At the optB88-vdW//rev-vdW-DF2 level, SiH3 adsorbed on Si-terminated tetragonal WSi2(112) precovered with 14.5 Si per nm² (1.24 nm² cell) (remark: the same calculation in rev-vdW-DF2 missed its lab check on clean surfaces; the surface itself rearranges; the search may have missed a lower arrangement of the layer) shows a formation energy referenced to gas-phase SiH4 and H2 of -1.34 eV.

At the r²SCAN level, Si on Zn's site with added H near the interface of amorphous Al2O3 on ZnO(11-20) (2.4 Å into the ZnO from interface 1) (remark: one site in one model; not checked against measurements) shows a binding energy of H referenced to interstitial H (5.5 Å into ZnO), Fermi energy at the VBM of ZnO, positive = bound of 0.04 eV, an Eb (positive = bound) vs. H_i at 5.5 Å depth in ZnO, EF = (EV + EC)/2 of ZnO of 0.04 eV and an energy to release H into an interstitial site 5.5 Å into ZnO, Fermi level at the ZnO conduction-band minimum of 0.04 eV.

According to rev-vdW-DF2//r2SCAN+rVV10, the ligand transfer F* + AlCl(CH3)2 → Cl* + AlF(CH3)2, which hands Cl to a top Al atom (originally bonded to 5 F) on α-AlF3(11-20) surface (1.39 nm² cell) (remark: not checked against measurements) has an energy of the deepest minimum found relative to the separated reactants of -2.06 eV and a reaction energy from the most stable bound state found to the separated products of 2.10 eV.

At the r2SCAN+rVV10 on rescaled rev-vdW-DF2 geometries level, Sn-substituted hexagonal MoSi2(10-11) (one Mo site, 1.2 Å below the Si-terminated surface) (Sn relaxes off the site) (remark: the same calculation in rev-vdW-DF2 missed its lab check on pure metals) shows a substitutional defect formation energy with chemical potentials from solid α-Sn and solid Mo of 1.90 eV and a segregation energy E_seg with respect to the same type of site at a depth of 4.6 Å (negative if this site is favoured) of -3.71 eV.